Hf2Zr2S4TeSe3, sheet by DFT-PBEsol → enthalpy of mixing from the two-dimensional end members HfZrS$_2$Se$_2$ and HfZrS$_2$Te$_2$ of the same structure type 2.612 meV/atom